Calculated properties

crystal & symmetry & system & method & result \\
\hline
defect chalcopyrite ZnAl$_2$Te$_4$ & - & - & r2SCAN+rVV10 & net magnetic moment 0.00 μB/atom \\
NbCr$_2$C$_2$(132) surface & Cmcm & - & r2SCAN meta-GGA & work function 3.86 eV \\
CdZnGe$_2$P$_4$ & I-4 & - & HSE06 hybrid DFT & formation energy -0.21 eV/atom \\
CeY2Fe9 & R-3m & (01-12) surface & r2SCAN meta-GGA & work function 3.43 eV \\
Ag$_2$MnSe$_3$S & P2$_1$/c & - & r2SCAN+rVV10 & density 6.16 g/cm³; energy above competing phases 45 meV/atom; cohesive energy 3.34 eV/atom; states at Fermi level 0.23 per eV per atom \\
ZnAlN & Pm & - & r2SCAN meta-GGA & formation energy -1.03 eV/atom \\
VCo$_4$H$_5$ & I4/m & - & DFT (PBEsol) & density 7.83 g/cm³; energy above competing phases -14 meV/atom; states at Fermi level 0.67 per eV per atom \\
KSiNH$_4$F$_{14}$ & P1 & - & r2SCAN meta-GGA & formation energy -1.90 eV/atom \\